We ran r²SCAN on the monoclinic MoO₅Zr (110) surface (#15) and found that its specific surface energy is 0.5 J/m².

We ran r²SCAN on orthorhombic Au₄KSn₆ (#70) and found that its shear modulus of elasticity is 24 GPa and its elastic modulus is 65 GPa.

When tetragonal CsGe₄Pt₄ (#87) is calculated with RPBE (remark: +3.40 eV on another face), the RPBE adsorption energy of C is 4.04 eV.

We ran r²SCAN on the tetragonal GaLaPd₂Si (101) surface (#129) and found that its specific surface energy is 1.4 J/m².

When the (221) surface of La5Pb2As (Pbam) is calculated with r²SCAN+rVV10 (remark: perhaps lowered by a distortion), the specific surface energy is 0.9 J/m².

When monoclinic Ca₁₁Fe₂N₁₀ (#8) is calculated with r²SCAN (remark: the magnetic order is undecided), the maximum local moment m_max is 1.47 Bohr magnetons, the μ_0M_s is 0.00 T and the energy of the lowest non-ferromagnetic order relative to the ferromagnetic state is -1 meV per magnetic atom.

When double perovskite Ca₂FeO₆W is calculated with r²SCAN+U, the volume per atom is 12 Å3/atom.

When the cubic Bi₂Pd₃S₂ (110) surface (#199) is calculated with r²SCAN+rVV10, the specific surface energy is 0.8 J/m².